With r2SCAN, we obtain for SrHg2InBi [C2/m] a shortest Sr nearest-neighbour distance of 3.327 Å and a maximum distance from Sr to its first-shell neighbors of 3.985 Å.
With PBEsol, we obtain for Cu2ZnGeSTe3 [Cm] a mean atomic volume of 24.3 Å³/atom.